Simulation summary

DFT (PBEsol) predicts that a 3-atom W cluster adsorbed on H-passivated Si(100)-2×1, one H bonded to every dimer atom (lowest form found, including any reaction with the surface) (remark: the same calculation in r2SCAN+rVV10 missed its lab check; an atom lies within the surface; includes the cost of raising sunken adatoms to the surface; it reacts with the surface, and a lower structure may well be missing) has a cluster binding energy per atom vs. separated adatoms on the surface (positive = bound) of 0.75 eV.